Crystal & Symmetry & Case & Method & Remark & Surface energy [J/m2] \\
\hline
CaSn₄Te₅(0001) slab & #166 & - & r²SCAN+rVV10 & - & 0.41 \\
NbVInC(10-12) slab & #186 & - & r2SCAN & - & 1.95 \\
Au₆Cd₈Al(10-10) slab & #148 & - & r2SCAN & - & 0.82 \\
CuP₃O₉(001) slab & #19 & - & r²SCAN+U & - & 0.48 \\
Zr6Sn2O & P4/mnc & (110) surface & r2SCAN & - & 1.57 \\
Cs₂TeS₂(021) slab & #36 & - & r²SCAN+rVV10 & - & 0.30 \\
Pb₂B₂O₅(011) slab & #1 & - & r2SCAN & - & 0.60 \\
CuV₂Te₄(001) slab & #12 & - & r2SCAN & - & 0.28 \\
Ag₂InGaSe₄(110) slab & #82 & - & r²SCAN+rVV10 & perhaps lowered by a distortion & 0.70 \\
Ti3Mo3B4 & Amm2 & (001) surface & r2SCAN & - & 3.37 \\
SmCuIn2 & I4/mmm & (001) surface & r2SCAN & - & 0.91 \\
Nb₂Ni₃Se₈(100) slab & #55 & NM calculation & r2SCAN & - & 0.22 \\
Ba11Cd8Bi14 & C2/m & (201) surface & r2SCAN & - & 0.48 \\
Ho₂O₂S (holmium oxysulfide) & #164 & (0001) slab & r2SCAN & - & 1.14 \\
Zr₄TiSiSb₂(110) slab & #140 & - & r2SCAN & - & 1.44 \\
Mg₅Te₄S(100) slab & #119 & - & r²SCAN+rVV10 & - & 0.49 \\